{"formula": "Mn3NTe", "sg": "Pm-3m", "xc": "DFT (r2SCAN)", "net magnetic moment [μB per atom]": 0.00}
{"formula": "YAlF6", "sg": "Fm-3m", "xc": "DFT-PBE", "net magnetic moment [μB per atom]": 0.00}
{"formula": "Cs2NaCo(CN)6", "sg": "Fm-3m", "xc": "DFT (r2SCAN)", "net magnetic moment [μB per atom]": 0.00}
{"formula": "Sc2MnCo3", "sg": "R-3m", "xc": "DFT (r2SCAN)", "net magnetic moment [μB per atom]": 1.06}
{"formula": "Ti2Ru2Rh4B", "sg": "Imm2", "xc": "DFT (r2SCAN)", "net magnetic moment [μB per atom]": 0.00}
{"formula": "lead zinc tungstate", "sg": "Cm", "xc": "r²SCAN+rVV10", "net magnetic moment [μB per atom]": 0.00}
{"formula": "Ni2ScAs", "sg": "P63/mmc", "xc": "DFT (r2SCAN)", "net magnetic moment [μB per atom]": 0.09}
{"formula": "Li2SiSe3", "sg": "Cmc21", "xc": "DFT-PBE", "net magnetic moment [μB per atom]": 0.00}
{"formula": "CsInGa2", "sg": "Imm2", "xc": "DFT (r2SCAN)", "net magnetic moment [μB per atom]": 0.00}
{"formula": "MgIn2S4", "sg": "I-4", "xc": "DFT (r2SCAN)", "net magnetic moment [μB per atom]": 0.00}
{"formula": "BiEuBa2O6", "sg": "Fm-3m", "xc": "r²SCAN+rVV10", "remark": "the magnetic order is undecided", "net magnetic moment [μB per atom]": 0.00}
{"formula": "AlZnSbTe", "sg": "Pmm2", "xc": "r²SCAN+rVV10", "net magnetic moment [μB per atom]": 0.00}
{"formula": "tungsten oxytribromide", "sg": "P42/mnm", "xc": "r²SCAN+U+rVV10", "net magnetic moment [μB per atom]": 0.00}
{"formula": "ScLiCl3", "sg": "C2/c", "xc": "DFT (r2SCAN)", "net magnetic moment [μB per atom]": 0.00}
{"formula": "MnThP", "sg": "Pnma", "xc": "DFT (r2SCAN)", "net magnetic moment [μB per atom]": 1.03}
{"formula": "AlScP2", "sg": "I-42d", "xc": "r²SCANh", "net magnetic moment [μB per atom]": 0.00}